AlInO3 (C2/m)
functional: PBEsol
atomic volume: 11.8 Å³ per atom

ordered InTe0.5Se0.5 (R-3m), (11-20) face, 6.4 Å film
functional: PBEsol
mean density of states in a window of roughly ±0.2 eV centred on EF: 0.463 states/eV per atom

MnFe3CoNi (P4mm), (1 1 0) face, 5.2 Å film
functional: r²SCAN
mean density of states in a window of roughly ±0.2 eV centred on EF: 0.699 states/eV per atom
spin polarization P close to the Fermi level: -63.16 %
largest local magnetic moment (spin contribution): 3.841 μ_B

CaSc2Pt3 (P4/mmm), strontium incorporated on the calcium sublattice, 1 in 4
functional: r²SCAN
lattice constant a: 3.308 Å
cell length c: 10.45 Å
average distance from the impurity site to the 14 nearest atoms: 3.268 Å
atomic volume change ΔΩ/Ω0: 1.463 %

spinel GeCu2O4, iridium incorporated on the copper sublattice, 1 in 8
functional: r2SCAN0
remark: doubtful: it relaxed to a cell whose proportions differ from the given one's by over 8%
computed maximum gap around the Fermi energy: 3.280 eV
computed HOMO-LUMO gap: 3.280 eV
total spin moment ms of the cell: 0.000 μ_B
largest local magnetic moment (spin contribution): 0.805 μ_B

Hf3ZrTi2N4 (Cm)
functional: r2SCAN+rVV10
remark: doubtful: it includes the strain energy of another functional's geometry
formation energy: -1.75 eV per atom

SrZnOTe (Cmc21), (100) surface, 4.2 Å film
functional: HSE06
ionization potential (IP): 5.54 eV

K2H6SnO6 (R-3), neutral vacant tin site, 60-atom cell
functional: HSE06
average outward displacement of the defect's nearest neighbors: -0.119 Å
maximum atomic displacement in the host lattice: 2.073 Å